Computed values

Compound; Symmetry; Theory; Remark; Result
SrCu2Si2; I4/mmm; r²SCAN + Boltzmann transport; this method missed its lab check; "electron mean free path λ along a at 295 K, from the ρλ product and the phonon-limited resistivity 12.0 nm; electron mean free path in the c direction at 295 K, as the ρλ product over the electron-phonon resistivity 13.5 nm; current-weighted electron mean free path along the a axis at 295 K 12.6 nm; current-weighted electron mean free path along the c axis at 295 K 13.8 nm"
scandium digermanide; Cmcm; PBEsol + Boltzmann transport; the same calculation in r2SCAN missed its lab check; "electron mean free path λ along a at 295 K, from the ρλ product and the phonon-limited resistivity 7.66 nm; EMFP at 295 K, ∥ b (ρλ product / phonon-limited resistivity) 7.28 nm; electron mean free path in the c direction at 295 K, as the ρλ product over the electron-phonon resistivity 8.23 nm; current-weighted electron mean free path along the a axis at 295 K 8.21 nm; λe along b (current-weighted, T = 295 K) 7.91 nm; current-weighted electron mean free path along the c axis at 295 K 8.62 nm"
MgAg2Zn; Fm-3m; r²SCAN + Boltzmann transport; this method missed its lab check; "electron mean free path at 295 K, ρλ/ρph 18.7 nm; current-weighted average mean free path of electrons at 295 K 19.6 nm"
Ta2Be; I4/mcm; r²SCAN + Boltzmann transport; "this method missed its lab check; the mean free path is too short for Boltzmann transport to be reliable"; "electron mean free path λ along a at 295 K, from the ρλ product and the phonon-limited resistivity 3.85 nm; electron mean free path in the c direction at 295 K, as the ρλ product over the electron-phonon resistivity 4.03 nm; current-weighted electron mean free path along the a axis at 295 K 4.27 nm; current-weighted electron mean free path along the c axis at 295 K 4.38 nm"
CrB-type NbB; Cmcm; PBEsol + Boltzmann transport; the same calculation in r2SCAN missed its lab check; "electron mean free path λ along a at 295 K, from the ρλ product and the phonon-limited resistivity 16.2 nm; EMFP at 295 K, ∥ b (ρλ product / phonon-limited resistivity) 15.7 nm; electron mean free path in the c direction at 295 K, as the ρλ product over the electron-phonon resistivity 16.3 nm; current-weighted electron mean free path along the a axis at 295 K 17.8 nm; λe along b (current-weighted, T = 295 K) 17.1 nm; current-weighted electron mean free path along the c axis at 295 K 17.6 nm"
CsCl-type PdIn; -; PBEsol + Boltzmann transport; the same calculation in r2SCAN missed its lab check; "electron mean free path at 295 K, ρλ/ρph 7.33 nm; current-weighted average mean free path of electrons at 295 K 8.13 nm"
AuCu3-type YIn3; Pm-3m; r²SCAN + spin-orbit coupling + Boltzmann transport; the same calculation in r2SCAN missed its lab check; "electron mean free path at 295 K, ρλ/ρph 8.02 nm; current-weighted average mean free path of electrons at 295 K 9.03 nm"
NiAs-type NiBi; P63/mmc; RPBE + Boltzmann transport; the same calculation in r2SCAN missed its lab check; "electron mean free path λ along a at 295 K, from the ρλ product and the phonon-limited resistivity 8.26 nm; electron mean free path in the c direction at 295 K, as the ρλ product over the electron-phonon resistivity 7.86 nm; current-weighted electron mean free path along the a axis at 295 K 8.94 nm; current-weighted electron mean free path along the c axis at 295 K 9.07 nm"